Computed values

formula	space group	system	functional	remark	result
CsCl-type AgMg	-	-	r²SCAN	-	plasma energy 8.6 eV; root mean square Fermi speed 1.38 ×10⁶ m/s; states of both spins at Fermi level 0.27 per eV per atom; electron phonon coupling lambda 0.24; transport electron phonon coupling 0.25; phonon energy below which half of the transport coupling lies 9.5 meV
CsH6Li2N3	Cmcm	-	r2SCAN+rVV10	-	percent change of axes for 1 percent of volume (a) 0.34; percent change of axes for 1 percent of volume (b) 0.41; percent change of axes for 1 percent of volume (c) 0.25
AsBePSi	I2_12_12_1	-	HSE	-	electronic permittivity 8.82; refractive index 2.97; birefringence 0.020; reflectance below the gap 0.246; electronic polarisability 12.3 Å³ per formula unit
Ti6O (titanium oxide)	P-31m	at a temperature of 600 K	r²SCAN	-	median free path (heat carriers) 10 nm; median speed (heat carriers) 2.9 km/s; median lifetime (heat carriers) 4.0 ps
Er2Cu2O5 (erbium copper oxide)	Pna2_1	-	r2SCAN and HSE06	signs depend on the cell's orientation	piezoelectric strain coefficient (d15) 0.0 pC/N; piezoelectric strain coefficient (d24) -0.1 pC/N; piezoelectric strain coefficient (d31) 0.7 pC/N; piezoelectric strain coefficient (d32) 0.1 pC/N; piezoelectric strain coefficient (d33) 0.0 pC/N
GdAl22O34	P-1	-	r²SCAN	-	theoretical band gap 0.3 eV
cinnabar-type HgSe	-	-	HSE06+SOC	-	undoped Seebeck coefficient (900 K) -458 μV/K
filled skutterudite P12Ru4Th	-	conduction electrons	r2SCAN+SOC	The undoped crystal's own electrons and holes change the coefficient by 10 μV/K or more up to 10¹⁹ per cm³ at 300 K, up to 10²⁰ at 600 K and up to 10²⁰ at 900 K, and the second set's often at heavier doping and lower temperature too. Those values, of which some even have their sign reversed, hang on the gap, and on giving electrons and holes the same relaxation time. r2SCAN usually makes a gap too narrow. HSE06 gives these bands a gap of 0.37 eV	highest power factor over relaxation time (300 K) 41 ×10¹⁰ W/(m K² s); highest power factor over relaxation time (600 K) 61 ×10¹⁰ W/(m K² s); highest power factor over relaxation time (900 K) 73 ×10¹⁰ W/(m K² s)